{"formula": "gaseous SeF", "case": "name: selenium monofluoride", "xc": "ωB97M-V//ωB97X-D3(BJ)", "proportion of Se 4p character in the extra electron's orbital in the optimised anion structure [%]": 92, "proportion of F 2p character in the extra electron's orbital in the optimised anion structure [%]": 6, "rms radius of the added electron's orbital at the anion equilibrium geometry [angstrom]": 1.5}
{"formula": "gaseous Se(CF3)2", "case": "name: bis(trifluoromethyl)selenium", "xc": "ωB97M-V//ωB97X-D3(BJ)", "proportion of Se 4p character in the extra electron's orbital in the optimised anion structure [%]": 46, "proportion of C 2s character in the extra electron's orbital in the optimised anion structure [%]": 18, "proportion of C 2p character in the extra electron's orbital in the optimised anion structure [%]": 18, "proportion of F 2p character in the extra electron's orbital in the optimised anion structure [%]": 12, "excess-electron orbital weight outside the occupied free-atom shells (relaxed anion) [%]": 6, "rms radius of the added electron's orbital at the anion equilibrium geometry [angstrom]": 1.9}
{"formula": "gaseous Se(iPr)Cl", "case": "name: chloro(isopropyl)selenium", "xc": "ωB97M-V//ωB97X-D3(BJ)", "proportion of Se 4p character in the extra electron's orbital in the optimised anion structure [%]": 66, "proportion of Cl 3p character in the extra electron's orbital in the optimised anion structure [%]": 29, "rms radius of the added electron's orbital at the anion equilibrium geometry [angstrom]": 2.0}
{"formula": "gaseous Se(SiH3)", "case": "name: (silyl)selenium", "xc": "ωB97M-V//ωB97X-D3(BJ)", "proportion of Se 4p character in the extra electron's orbital in the optimised anion structure [%]": 90, "proportion of H 1s character in the extra electron's orbital in the optimised anion structure [%]": 7, "rms radius of the added electron's orbital at the anion equilibrium geometry [angstrom]": 1.6}
{"formula": "gaseous Se(vinyl)2", "case": "name: divinylselenium", "xc": "ωB97M-V//ωB97X-D3(BJ)", "remark": "the ion is at best metastable", "proportion of Se 4p character in the extra electron's orbital in the optimised anion structure [%]": 40, "proportion of C 2p character in the extra electron's orbital in the optimised anion structure [%]": 38, "proportion of C 2s character in the extra electron's orbital in the optimised anion structure [%]": 11, "proportion of H 1s character in the extra electron's orbital in the optimised anion structure [%]": 6, "rms radius of the added electron's orbital at the anion equilibrium geometry [angstrom]": 2.1}
{"formula": "gaseous Se2", "case": "name: diselenium", "xc": "ωB97M-V//ωB97X-D3(BJ)", "proportion of Se 4p character in the extra electron's orbital in the optimised anion structure [%]": 98, "rms radius of the added electron's orbital at the anion equilibrium geometry [angstrom]": 2.0}
{"formula": "gaseous SeCl(NCO)", "case": "name: chloro(isocyanato)selenium", "xc": "ωB97M-V//ωB97X-D3(BJ)", "proportion of Se 4p character in the extra electron's orbital in the optimised anion structure [%]": 79, "proportion of Cl 3p character in the extra electron's orbital in the optimised anion structure [%]": 9, "proportion of N 2p character in the extra electron's orbital in the optimised anion structure [%]": 4, "rms radius of the added electron's orbital at the anion equilibrium geometry [angstrom]": 1.8}